Computed values

Ir16NiPt (space group C2/m) by DFT-HSE06 => density of states within about 0.4 eV of the Fermi level 0.771 states/eV per atom, energy of mixing from Ir8Pt and Ir8Ni in the I4/mmm structure 0.079 meV/atom